DFT results

According to DFT (PBEsol), Sc4AsS4 [C2/m] (+4.5% uniaxial strain along [100], other dimensions held) has a D(E) averaged from about 0.2 eV below to about 0.2 eV above EF of 0.274 states/eV per atom, a total energy per atom referenced to zero strain of 14.10 meV/atom and a uniaxial stress (+ tensile, − compressive) of 4.926 GPa.
At the DFT (r2SCAN) level, Mo5WNb2 [Imm2, no. 44] shows a D(E) averaged from about 0.2 eV below to about 0.2 eV above EF of 0.449 states/eV per atom.
According to WC, Hf4CN3 [Cmmm] (on the lattice of Ti4CN3) has a D(E) averaged from about 0.2 eV below to about 0.2 eV above EF of 0.224 states/eV per atom.
According to optB86b-vdW, Ga2FeCe [Cmcm, no. 63] has a D(E) averaged from about 0.2 eV below to about 0.2 eV above EF of 1.212 states/eV per atom.
At the rev-vdW-DF2 level, MoCrNb4B4 [P4/m, no. 83] (on the lattice of Nb4CrCuB4) shows a D(E) averaged from about 0.2 eV below to about 0.2 eV above EF of 0.338 states/eV per atom.
According to hybrid DFT (HSE06), ZrCuN2 [P3m1, no. 156] has a D(E) averaged from about 0.2 eV below to about 0.2 eV above EF of 0.652 states/eV per atom, a Fermi velocity averaged over the Fermi surface of 3.110 10⁵ m/s, a VRH shear modulus G of 42.87 GPa, a Young's modulus (Voigt–Reuss–Hill average) of 119.4 GPa, a C11 of 269.2 GPa and a C12 of 212.4 GPa.
According to OFR2, RuO2 [P42/mnm] (+6.75% shear strain between [100] and [001]) has a D(E) averaged from about 0.2 eV below to about 0.2 eV above EF of 0.560 states/eV per atom, a total energy per atom referenced to zero strain of 16.78 meV/atom and a tangential stress of 7.710 GPa.
According to DFT (PBEsol), In2CuNi3 [P3m1, no. 156] has a D(E) averaged from about 0.2 eV below to about 0.2 eV above EF of 0.943 states/eV per atom.
At the SCAN level, Ba2In2P2O [I4/mmm] shows a D(E) averaged from about 0.2 eV below to about 0.2 eV above EF of 0.486 states/eV per atom.
At the rMGGAC level, NiAs-type NbS [P63/mmc, no. 194] (-1.5% uniaxial strain along [11-20]) shows a D(E) averaged from about 0.2 eV below to about 0.2 eV above EF of 0.642 states/eV per atom and a Fermi velocity averaged over the Fermi surface of 5.669 10⁵ m/s.
According to DFT (r2SCAN), AlPt7 [Fm-3m, no. 225] (at 6 GPa) (remark: doubtful) has a D(E) averaged from about 0.2 eV below to about 0.2 eV above EF of 0.992 states/eV per atom.
At the rVV10 level, PbAlTi4C2 [P-6m2, no. 187] shows a D(E) averaged from about 0.2 eV below to about 0.2 eV above EF of 0.371 states/eV per atom.
At the DFT (PBEsol) level, MgLaCa [I4mm, no. 107] shows a D(E) averaged from about 0.2 eV below to about 0.2 eV above EF of 1.128 states/eV per atom, a Fermi velocity averaged over the Fermi surface of 2.434 10⁵ m/s, a VRH shear modulus G of 13.69 GPa, a Young's modulus (Voigt–Reuss–Hill average) of 35.17 GPa, a C11 of 40.71 GPa and a C12 of 13.69 GPa.
At the hybrid DFT (HSE06) level, BiCoNb3 [P21/m, no. 11] shows a D(E) averaged from about 0.2 eV below to about 0.2 eV above EF of 0.455 states/eV per atom.
According to DFT (LDA), AuAg3Se6 [P-1, no. 2] has a D(E) averaged from about 0.2 eV below to about 0.2 eV above EF of 0.467 states/eV per atom.
According to r²SCAN+rVV10, Y2Rh5P2 [P4/mmm] (remark: doubtful) has a D(E) averaged from about 0.2 eV below to about 0.2 eV above EF of 0.454 states/eV per atom.
According to hybrid DFT (HSE06), Zn2IrY3 [P4/mmm, no. 123] has a D(E) averaged from about 0.2 eV below to about 0.2 eV above EF of 0.438 states/eV per atom.
According to r²SCAN+D3(BJ), TaS2 [R-3m, no. 166] (-2% uniaxial strain along [0001]) has a D(E) averaged from about 0.2 eV below to about 0.2 eV above EF of 0.515 states/eV per atom, a total energy per atom referenced to zero strain of 1.516 meV/atom and a uniaxial stress (+ tensile, − compressive) of -1.191 GPa.
At the DFT (r2SCAN) level, Cu4AgGa [Cmmm] shows a D(E) averaged from about 0.2 eV below to about 0.2 eV above EF of 0.285 states/eV per atom.
According to r²SCAN+SOC, TiNi2Pd [P4/mmm] has a D(E) averaged from about 0.2 eV below to about 0.2 eV above EF of 0.464 states/eV per atom.
At the DFT (PBEsol) level, Ni7Zr [P-6m2, no. 187] shows a D(E) averaged from about 0.2 eV below to about 0.2 eV above EF of 1.544 states/eV per atom, a spin polarization near EF of -42.63 %, a VRH shear modulus G of 68.34 GPa, a Young's modulus (Voigt–Reuss–Hill average) of 184.3 GPa, a C11 of 292.8 GPa and a C12 of 164.8 GPa.
According to r²SCAN+rVV10, Cu2NiTaTi [P4/nmm, no. 129] (-3.6% biaxial strain in the (110) plane, other dimensions held) has a D(E) averaged from about 0.2 eV below to about 0.2 eV above EF of 0.454 states/eV per atom.
At the DFT (PBEsol) level, Cu3Mo4 [Fmmm, no. 69] (+3.6% uniaxial strain along [001], other dimensions held) shows a D(E) averaged from about 0.2 eV below to about 0.2 eV above EF of 0.630 states/eV per atom, a total energy per atom referenced to zero strain of 15.57 meV/atom and a uniaxial stress (+ tensile, − compressive) of 9.713 GPa.
According to DFT (r2SCAN), CoRhCaP2 [I-4m2, no. 119] has a D(E) averaged from about 0.2 eV below to about 0.2 eV above EF of 0.450 states/eV per atom, a spin polarization near EF of 26.79 % and a maximum atom-resolved spin moment of 0.973 Bohr magnetons.